Simulation summary

Task: estimate the DD-PBE0 on HSE06 geometries result for Y incorporated on the Al sublattice adjacent to Be incorporated on the Al sublattice in 2H-aluminium nitride (charge 0, spin 1/2, about C1 symmetry, nucleus: Al with 4 N at 1.88 to 1.90 Å, 4.37 Å from the atom with the most spin) (remark: the isotropic part lacks core polarization).
Answer: isotropic hyperfine parameter a for ²⁷Al 15.8 MHz and b(²⁷Al) = (A∥ − A_iso)/2 3.98 MHz

Q: What does r2SCAN on HSE06 geometries give for Y incorporated on the Al sublattice adjacent to Ca incorporated on the Al sublattice in α-aluminium oxide (charge 0, spin 1/2, about C1 symmetry, nucleus: Al with 6 O at 1.81 to 1.98 Å, 1.96 Å from the atom with the most spin) (remark: the isotropic part lacks core polarization)?
A: The isotropic hyperfine parameter a for ²⁷Al is -14.5 MHz and the b(²⁷Al) = (A∥ − A_iso)/2 is -0.47 MHz.